{"formula": "rhombohedral BiInS2", "sg": "R-3m", "xc": "OFR2", "V/N [Å^3/atom]": 25.3}
{"formula": "Cs2GeCl2At2", "sg": "I4/mmm", "case": "on the lattice of Cs2SnCl2At2", "xc": "TASK", "conduction-band effective mass [m_e]": 0.40}
{"formula": "AlBiTe", "sg": "Cmc21", "xc": "vdW-DF2", "DOS within ~0.2 eV of E_F [states/eV per atom]": 0.221}
{"formula": "trigonal Sn3VS7Se", "sg": "P3m1", "case": "(0001) biaxial strain, ε = -2%", "xc": "rVV10", "DOS within ~0.4 eV of E_F [states/eV per atom]": 0.298, "spin polarization near E_F [%]": 68.45, "highest spin moment of any atom [Bohr magnetons]": 1.124, "E_strain [meV/atom]": 6.762, "avg. in-plane stress (+ = tension) [GPa]": -2.517}